## amorphous ternary oxide containing indium and gallium in a mole ratio of 3 to 1, O atom (neighbours Ga at 1.81 Å (which has 4 O), In at 2.12 Å (5 O), In at 2.16 Å (5 O); 3.39 Å from the defect) at an O vacancy (charge 0; the missing O was bonded to 4 In; nearest metals In at 1.9 Å, In at 2.1 Å, In at 2.3 Å, In at 3.0 Å and Ga at 3.2 Å)
r2SCAN results
remark: not checked against measurements; a learned potential made the glass; it may ionize in a larger cell; with the core hole its sign may differ
initial-state O 1s binding-energy shift (relative to its element's mean in the defect-free film): -0.26 eV
initial-state O 1s binding-energy shift (relative to the same atom without the defect): -0.49 eV